- AuAg9InSn (P4mm), +2% uniaxial strain along [001]: r²SCAN V/N 18.2 Å³ per atom